HfZr2Al (No. 139) | PET-MAD-S 1.6 (machine-learned potential) | formation enthalpy: -0.24 eV atom⁻¹
ZrTaNbSi6 (No. 3) | GGA-PBEsol | DOS within ~0.2 eV of EF: 0.221 states/eV per atom | Voigt–Reuss–Hill shear modulus: 138.5 GPa | aggregate Young's modulus Y (VRH): 328.7 GPa | Poisson's ratio (Hill): 0.186 | longitudinal sound velocity vl (polycrystalline): 7.375 km/s | polycrystalline transverse sound velocity: 4.580 km/s
AsNS2F6 (C2/m), at 1 GPa | TASK | computed smallest valence-to-conduction band gap at the same k-point: 2.965 eV
Au2HgSiSe4 (No. 121) | BEEF-vdW | average volume per atom: 27.2 Å3/atom
Zr2CoIr3In2 (No. 21), ε_biax = +2% in the (010) plane | HSEsol | computed electronic band gap: 0.00 eV
Pt2MgGa (No. 123) | HSE06 (remark: without LO-TO splitting) | highest Γ-point phonon frequency: 290 cm-1
Ga2SeTe2 (No. 9), ε_biax = -1% in the (010) plane | GGA-PBEsol (remark: without LO-TO splitting) | highest Γ-point phonon frequency: 267 cm-1
Ca2SnGeAs4 (I-4) | PET-MAD-S 1.6 (machine-learned potential) (remark: doubtful: the cell is unstable against strain in DFT) | elastic modulus C11: 103.3 GPa | elastic modulus C12: 42.19 GPa | elastic modulus C13: 33.74 GPa | elastic modulus C33: 32.03 GPa | elastic modulus C44: 17.61 GPa
Al4NP3 (No. 38) | PET-OMAD-S (machine-learned potential) | Voigt–Reuss–Hill shear modulus: 48.37 GPa | aggregate Young's modulus Y (VRH): 124.1 GPa | Poisson's ratio (Hill): 0.283 | theoretical Vickers hardness (Hv, empirical model): 7.304 GPa | longitudinal sound velocity vl (polycrystalline): 7.917 km/s | polycrystalline transverse sound velocity: 4.358 km/s
Al5N3P2 (No. 160) | rev-vdW-DF2 | DOS within ~0.2 eV of EF: 0.080 states/eV per atom
Ba2SrMoO6 (No. 225) | GGA-PBEsol | elastic modulus C11: 241.8 GPa | elastic modulus C12: 51.60 GPa | elastic modulus C44: 10.42 GPa
HfCuGa2 (No. 123), lattice fixed to that of TaCuGa2 | r2SCAN-L | DOS within ~0.2 eV of EF: 0.296 states/eV per atom | mean Fermi speed: 6.999 10⁵ m/s